Computed values

V4InC2As (11-20) (P-6m2, No. 187), 4.5 Å film
functional: DFT (r2SCAN)
mean distance to the nearest neighbour: 2.122 Å
distance between the film's outermost nuclei: 3.998 Å
shortest distance between two atoms: 1.929 Å

ZrNi2In5 (100) (I4/mmm, No. 139), 10.8 Å film
functional: DFT (r2SCAN)
mean distance to the nearest neighbour: 2.707 Å
distance between the film's outermost nuclei: 9.179 Å
shortest distance between two atoms: 2.478 Å

AgIn4 (I4/mmm), (110) surface, 4.6 Å film
functional: DFT (r2SCAN)
mean distance to the nearest neighbour: 3.016 Å
distance between the film's outermost nuclei: 2.615 Å
shortest distance between two atoms: 2.867 Å

HfZrSe2Te2 (Pm), sheet, 2 layers
functional: r²SCAN+D3(BJ)
mean distance to the nearest neighbour: 2.741 Å
height between the outermost atoms: 9.952 Å
mean spacing of the layers: 6.444 Å